DFT results

[PBE] Ga₂PSb in R3m, Ga_P⁰ defect, 28 atoms per supercell: mean outward shift of the defect site's first shell of neighbours = 0.016 Å, largest shift of a host atom = 0.085 Å
[SevenNet-l3i5+D3(BJ) (machine-learned potential)] In₄AlP₃Sb₂ in Cm, Al_In⁰ defect (site 2 of 4), 30-atom simulation cell, with respect to the elemental phases: formation energy = -0.5 eV
[PBEsol] CoPtCu in P3m1, Ru substituting for Co, 25% Ru: density of states within about 0.4 eV of the Fermi level = 1.026 states/eV per atom, spin polarisation near the Fermi level = -36.71 %, net spin moment of the cell = 7.014 μB, largest spin moment on one atom = 1.750 μB
[PBEsol] NaNbO3 in R3c, Li substituting for Na, 1 in 8 (remark: doubtful: it includes the strain energy of another functional's geometry): substitution energy = 0.0 eV
[PBE] Tc in Fm-3m, Ru substituting for Tc, 1 in 27: density of states within about 0.4 eV of the Fermi level = 1.098 states/eV per atom
[SevenNet-0 (machine-learned potential)] rock-salt cesium chloride, Rb_Cs defect, substitution level 1/16: substitution energy = 0.0 eV
[PBE] CuPt-type InAlP₂, (11-20) surface, film 8.1 angstroms in thickness: mean distance to the nearest neighbour = 2.404 Å, distance between the film's outermost nuclei = 6.821 Å, shortest distance between two atoms = 2.344 Å
[RPBE] La₆In₂CO in P4/mmm, Ba_La defect (next to 2 C), x_Ba = 3.33%: density of states within about 0.4 eV of the Fermi level = 0.655 states/eV per atom
[PBEsol] Mg₂Hg in Pnma, (100) surface, film 6.1 angstroms in thickness: surface energy = 0.7 J/m2
[HSEsol] GaS (gallium(II) sulfide), two-dimensional crystal: ionization potential = 6.9 eV
[PBEsol] GaAl₂N₃ in Cmc2₁: formation energy = -1.2 eV/atom
[MS2] Ga₂AlP₃ in P3m1, (11-20) surface, film 5.7 angstroms in thickness: ionization potential = 5.7 eV